the gas-phase dissociation P(NH2) → P + NH2 by r²SCAN-D4//ωB97X-D3(BJ) (remark: not checked against measurements; a ground state's spin is unsure) → ΔE_diss(0 K) 3.11 eV
one Ru adatom on free-standing monolayer h-BN carrying a single Stone-Wales defect, where it lands from above by r²SCAN+rVV10 (remark: this method missed its lab check; the atom heals the defect) → z coordinate relative to the sheet's mid-plane 1.80 Å
hafnon (hafnium(IV) silicate), interstitial H adjacent to the Hf vacancy (H_i–V_Hf), in its lowest form at each charge by HSE06 (remark: not checked against measurements) → charge-state -3 relaxation volume, Fermi level pinned to the valence band edge 9.8 Å^3, Ω_rel for q = -3 with E_F at the conduction-band minimum -2.0 Å^3, strain derivative of the defect formation energy, dE_f/dε, for biaxial tension in the (001) plane, q = -3, E_F at the VBM -110 meV/%, lowest slope of formation energy vs. tensile strain among defect orientations, uniaxial stress along [100], charge -3, Fermi level at the valence band maximum -60 meV/%, maximum strain derivative of the defect formation energy over orientations, uniaxial tension along [100], charge state -3, Fermi level at the VBM -45 meV/%
bare Cu(111), Hf atom (in Cl3Hf; bonded to 3 Cl, and to Cu of the surface) of the adsorbed product of the step HfCl4 → HfCl3* + Cl*, coverage 1.14 per nm² by r²SCAN on r²SCAN+rVV10 geometries (remark: the product may have lower forms) → atoms-in-molecules (AIM) charge on Hf in the ground state 2.09 e, Bader charge of Hf with the core hole (hole charge included) 1.74 e, ΔN_Bader of the adsorbate (core-hole state minus ground state, overestimates charge transfer) 1.13